First-principles data

r2SCAN+rVV10 run on I41/amd Zr9S2(001) on Fm-3m Li3Sb(100) finished: minimum interfacial distance = 2.77 angstrom, interface dipole (ID) = 2.11 eV
r2SCAN+rVV10 run on Fm-3m Au(110) on I-42d CuInSe2(110) finished: minimum interfacial distance = 2.50 angstrom, interface dipole (ID) = 0.128 eV
r2SCAN+rVV10 run on TiN(100) (Fm-3m) grown on RuP2(101) (Pnnm) finished: minimum interfacial distance = 2.10 angstrom, interface dipole (ID) = -1.75 eV
r2SCAN+rVV10 run on Cu(100) (Fm-3m) grown on Ho2O3(110) (Ia-3) finished: minimum interfacial distance = 2.01 angstrom, interface dipole (ID) = 2.16 eV
r2SCAN+rVV10 run on MnGa(110) (P4/mmm) grown on Sm2O2S(01-11) (P-3m1) finished: minimum interfacial distance = 2.01 angstrom
r2SCAN+rVV10 run on P-6m2 LiPd(10-10) on C2/m MgMoO4(110) finished: minimum interfacial distance = 2.18 angstrom, interface dipole (ID) = 0.837 eV
r2SCAN+rVV10 run on Mo(110) (Im-3m) grown on BaO(100) (Fm-3m) finished: minimum interfacial distance = 1.92 angstrom, interface dipole (ID) = 3.72 eV
r2SCAN+rVV10 run on V6Si5(110) (Ibam) grown on Ca2Ge(100) (Pnma), lattice match 2 finished: minimum interfacial distance = 2.35 angstrom, interface dipole (ID) = 2.95 eV
r2SCAN+rVV10 run on Fm-3m Pd(100) on Ia-3 La2O3(110) finished: minimum interfacial distance = 2.12 angstrom, interface dipole (ID) = 2.55 eV
r2SCAN+rVV10 run on Pbca HfO2(010) on P41212 SiO2(001), fit 2 finished: minimum interfacial distance = 1.64 angstrom, interface dipole (ID) = -1.53 eV
r2SCAN+rVV10 run on ZrGe(110) (Pnma) grown on Si(100) (Fd-3m) finished: minimum interfacial distance = 2.37 angstrom, interface dipole (ID) = -0.975 eV
r2SCAN+rVV10 run on I41/amd YSi2(001) on P21/c La2Si2O7(001) finished: minimum interfacial distance = 1.81 angstrom, interface dipole (ID) = 1.55 eV
r2SCAN+rVV10 run on Fm-3m Pt(100) on F-43m CdSe(100) finished: minimum interfacial distance = 2.44 angstrom, interface dipole (ID) = -0.405 eV
r2SCAN+rVV10 run on Fm-3m ScSe(100) on Pnma NaMgF3(010) finished: minimum interfacial distance = 2.49 angstrom, interface dipole (ID) = 2.61 eV
r2SCAN+rVV10 run on Zr(0001) (P6_3/mmc) grown on GaGeTe(0001) (R-3m), lattice match 2 finished: minimum interfacial distance = 2.84 angstrom, interface dipole (ID) = -0.152 eV
r2SCAN+rVV10 run on Na3Sb(10-10) (P6_3/mmc) grown on GaPO4(10-10) (P3_121) finished: minimum interfacial distance = 2.29 angstrom